When the reaction Al(C2H5)* → Al* + C2H5* on Al-terminated Al3Ti(110) is calculated with r2SCAN+rVV10//rev-vdW-DF2 (remark: the same calculation in rev-vdW-DF2 missed its lab check), the energy barrier for the surface reaction from the adsorbed initial state is 1.08 eV.
When *CH₃C(CH)CH₃ → *CH₃C(C)CH₃ + *H over Ru(101̄1) is calculated with rev-vdW-DF2 (remark: this method missed its lab check), the energy barrier for the surface reaction from the adsorbed initial state is 0.15 eV.
When *IrF₃ → *IrF₂ + *F on the Al/Ir-terminated IrAl(110) facet is calculated with r2SCAN+rVV10//rev-vdW-DF2 (remark: the same calculation in rev-vdW-DF2 missed its lab check; further bonds break past the saddle), the energy barrier for the surface reaction from the adsorbed initial state is 0.66 eV.
We ran optB88-vdW//rev-vdW-DF2 on *CH₃N → *CH₂N + *H over Ir(111) (remark: the same calculation in rev-vdW-DF2 missed its lab check) and found that its energy barrier for the surface reaction from the adsorbed initial state is 1.12 eV.
When MoO(CH₃)Cl(a) → MoOCl(a) + CH₃(a) on the molybdenum (110) surface is calculated with RPBE//rev-vdW-DF2 (remark: an earlier saddle may be higher), the energy barrier for the surface reaction from the adsorbed initial state is 0.05 eV.
We ran r2SCAN+rVV10//rev-vdW-DF2 on the dissociation of MoO(OH)N* into MoON* and OH* on Mo/N-terminated β-Mo₂N(001) (remark: the same calculation in rev-vdW-DF2 missed its lab check) and found that its energy barrier for the surface reaction from the adsorbed initial state is 1.09 eV.
When the decomposition of the SiN adsorbate to N and Si adatoms on aluminum-terminated Al₃Ta(110) is calculated with r2SCAN+rVV10//rev-vdW-DF2 (remark: the same calculation in rev-vdW-DF2 missed its lab check; the top lies below the separated reactants or products), the energy barrier for the surface reaction from the adsorbed initial state is 0.90 eV.
When dissociation of adsorbed C₂H₅ into CH₃CH* and H* on Si-terminated t-MoSi₂(112) (tetragonal) is calculated with r2SCAN+rVV10//rev-vdW-DF2 (remark: the same calculation in rev-vdW-DF2 missed its lab check; the barrier may be too low, as DFT didn't follow the whole path), the energy barrier for the surface reaction from the adsorbed initial state is 1.51 eV.
When the formation of AlCl₂* and N(CH₃)₂* from Al(N(CH₃)₂)Cl₂* on the Al-terminated γ-TiAl(110) slab is calculated with rev-vdW-DF2 (remark: this method missed its lab check), the energy barrier for the surface reaction from the adsorbed initial state is 0.92 eV and the transition-state level on the energy profile, with the gas-phase reactant as zero is -1.53 eV.
We ran optB88-vdW//rev-vdW-DF2 on the reaction cyclo[CCHCHCHCH]* → cyclo[CCCHCHCH]* + H* on Si-terminated C49-TiSi2(021) (axes a < c < b) (remark: the same calculation in rev-vdW-DF2 missed its lab check) and found that its energy barrier for the surface reaction from the adsorbed initial state is 0.26 eV.
We ran optB88-vdW//rev-vdW-DF2 on the reaction AlCpCl* → AlCl* + (Cp)* on Al/Co-terminated CoAl(110) (remark: the same calculation in rev-vdW-DF2 missed its lab check) and found that its energy barrier for the surface reaction from the adsorbed initial state is 0.38 eV.
When the reaction Me-amd* → CH3CNCH3* + CH3N* on Ni/Si-terminated NiSi(111) (Me-amd: N,N'-dimethylacetamidinate) is calculated with RPBE//rev-vdW-DF2, the energy barrier for the surface reaction from the adsorbed initial state is 0.65 eV.
We ran optB88-vdW//rev-vdW-DF2 on the reaction RhCl(PF₃)₂* → RhCl(PF₃)* + PF₃* on Si-terminated MnP-type RhSi(011) (axes b < a < c) (remark: the same calculation in rev-vdW-DF2 missed its lab check; it probably has a faster way to split) and found that its energy barrier for the surface reaction from the adsorbed initial state is 0.77 eV and its transition-state level on the energy profile, with the gas-phase reactant as zero is -3.11 eV.
We ran r2SCAN+rVV10//rev-vdW-DF2 on the reaction CCCCC* → CCC* + C2* on Si-terminated tetragonal WSi2(112) (remark: the same calculation in rev-vdW-DF2 missed its lab check; the surface itself rearranges) and found that its energy barrier for the surface reaction from the adsorbed initial state is 2.16 eV.
We ran rev-vdW-DF2 on H loss from cyclo[CH₂CH₂CH₂CH₂CH]* to the surface, giving cyclo[CH₂CH₂CH₂CHCH]* + H*, on N/Ti-terminated TiN(100) (remark: this method missed its lab check) and found that its energy barrier for the surface reaction from the adsorbed initial state is 1.06 eV.
When the decomposition of surface-bound CH₃NCCH to surface-bound CH₃N and CHC on aluminum-terminated RuAl(100) is calculated with RPBE//rev-vdW-DF2, the energy barrier for the surface reaction from the adsorbed initial state is 1.24 eV.
We ran rev-vdW-DF2 on the splitting of adsorbed SiBr₃CH₃ into adsorbed SiBr₂CH₃ and one bromine adatom on the silicon-terminated (210) face of TiSi (axis lengths b < c < a) (remark: this method missed its lab check) and found that its energy barrier for the surface reaction from the adsorbed initial state is 0.18 eV and its transition-state level on the energy profile, with the gas-phase reactant as zero is -0.60 eV.
We ran rev-vdW-DF2 on CHC(a) → CH(a) + C(a) on the rhodium (211) surface (remark: this method missed its lab check) and found that its energy barrier for the surface reaction from the adsorbed initial state is 1.45 eV.
We ran rev-vdW-DF2 on the decomposition of adsorbed SiHOC(CH₃)(CHC(CH₃)(O)) to adsorbed SiOC(CH₃)(CHC(CH₃)(O)) and an adsorbed hydrogen atom on the silicon-terminated (011) surface of PtSi (indexed with b < a < c) (remark: this method missed its lab check) and found that its energy barrier for the surface reaction from the adsorbed initial state is 0.56 eV.
When the dissociation of adsorbed Ta(NH₂)Br₂ to adsorbed TaBr₂ and NH₂ on N-terminated ε-TaN(101̄1) is calculated with r2SCAN+rVV10//rev-vdW-DF2 (remark: the same calculation in rev-vdW-DF2 missed its lab check), the energy barrier for the surface reaction from the adsorbed initial state is 0.83 eV.
When the reaction Al(MeCp)I2* → Al(MeCp)I* + I* on Al/Sc-terminated Al3Sc(111) is calculated with rev-vdW-DF2 (remark: this method missed its lab check), the energy barrier for the surface reaction from the adsorbed initial state is 0.08 eV and the transition-state level on the energy profile, with the gas-phase reactant as zero is -2.40 eV.
We ran RPBE//rev-vdW-DF2 on the reaction Al(dmap)* → Al* + dmap* on Al/Ni-terminated NiAl(110) (dmap: 1-dimethylamino-2-propoxide) (remark: DFT didn't follow the whole path) and found that its energy barrier for the surface reaction from the adsorbed initial state is 2.43 eV.
When surface decomposition of CHCHCHCCH* to CHCCHCHC* + H* on the Si termination of NbSi₂(101̄2) is calculated with optB88-vdW//rev-vdW-DF2 (remark: the same calculation in rev-vdW-DF2 missed its lab check), the energy barrier for the surface reaction from the adsorbed initial state is 0.98 eV.